Calculated properties

Compound	Symmetry	Functional	Electron mean free path λ at 300 K (r2SCAN) [nm]
L10 PdZn	-	phonons alone in r2SCAN, at 300 K	30.9
Cd2 Mg1 Y1	Fm-3m, no. 225	phonons alone in r2SCAN, at 300 K	14.0
MoSi2-type TaNi2	-	phonons alone in r2SCAN, at 300 K	9.1
LiNiP	P4/nmm	phonons alone in r2SCAN, at 300 K	2.8
Ba2Bi	I4/mmm	phonons alone in r2SCAN, at 300 K	6.4
YRhGeH2	P63/mmc	phonons alone in r2SCAN, at 300 K	3.4
CaTaN2	R-3m	phonons alone in r2SCAN, at 300 K	1.9
Ho1 In2 Li1	Cmcm, no. 63	phonons alone in r2SCAN, at 300 K	8.5
ordered Zr0.5Ti1.5As	P4/mmm, no. 123	phonons alone in r2SCAN, at 300 K	7.6
Au2 Ba1 Mg2	I4/mmm, no. 139	phonons alone in r2SCAN, at 300 K	12.0
Ga2 Ni3 Zn1	P6/mmm, no. 191	phonons alone in r2SCAN, at 300 K	13.6
Ca2GaGe	Amm2	phonons alone in r2SCAN, at 300 K	10.3
As2 Mg4 N1	I4/mmm, no. 139	phonons alone in r2SCAN, at 300 K	4.0
K1 P1 Pt1	P213, no. 198	phonons alone in r2SCAN, at 300 K	10.7
Sn4Sb3	C2/m	phonons alone in r2SCAN, at 300 K	6.2
Nb3Au2	I4/mmm	phonons alone in r2SCAN, at 300 K	5.1